Calculated properties

| Crystal | Space group | Case | Functional | Remark | Result |
|---|---|---|---|---|---|
| trigonal Mn₂AlPd₉ | P3̄m1, no. 164 | - | DFT-PBEsol | - | mixing enthalpy with respect to Pm3̄m MnPd₃ and Pm3̄m AlPd₃ -3.491 meV/atom; Poisson's ratio ν_H in the Hill approximation 0.337; polycrystalline longitudinal sound velocity 5.106 km s⁻¹; polycrystalline shear wave velocity 2.530 km s⁻¹; Debye temperature derived from elastic moduli 348.7 K |
| rhombohedral CaFeF₆ | R3̄, no. 148 | - | PBEsol+SOC | doubtful: the average over energy may be far from the value at the Fermi level itself, and can even change the other way | DOS near E_F (about ±0.2 eV) 0.914 states/eV per atom |
| LaTi2Ni | P4/mmm | on the lattice of LaSc2Ni | DFT-HSE06 | - | DOS near E_F (about ±0.2 eV) 1.292 states/eV per atom; average v_F 2.688 10⁵ m/s |
| trigonal GaAlAsSb | P3m1, no. 156 | - | DFT-r2SCAN | - | average volume per atom 25.9 Å³ per atom |
| rhombohedral AlLaPtAu | R3m, no. 160 | - | DFT-PBEsol | - | bulk modulus K 102 GPa |
| rhombohedral Sc₂SnSb | R3̄m, no. 166 | - | r2SCAN+rVV10 | - | DOS near E_F (about ±0.2 eV) 0.414 states/eV per atom; average v_F 5.743 10⁵ m/s |
| tetragonal ordered TaIn₀.₅Al₀.₅ | I4̄m2, no. 119 | - | DFT-PBEsol | - | bulk modulus K 158 GPa |
| rhombohedral CdHg₂Zn₂S₅ | R3m, no. 160 | - | DFT-r2SCAN | - | electron effective mass 0.11 m0 |
| TaMo3C2N2 | P3m1 | - | rev-vdW-DF2 | - | DOS near E_F (about ±0.2 eV) 0.308 states/eV per atom |
| AgCu2Ga | P4/mmm | - | DFT (LDA) | - | DOS near E_F (about ±0.2 eV) 0.277 states/eV per atom; average v_F 10.94 10⁵ m/s |
| orthorhombic TaTi₂MoCo₂ | Fmm2, no. 42 | - | DFT-PBEsol | - | frequency of the lowest Γ-point optical mode (negative values denote imaginary frequencies) 130.0 cm-1; dimensionless electron–phonon coupling λ_el-ph 0.557; average distance an electron travels between collisions at 300 K 1.853 nm |
| trigonal Ti₂MoS₅Se | P3m1, no. 156 | - | r2SCAN+rVV10 | without LO-TO splitting | ω_max(Γ) 409 cm-1 |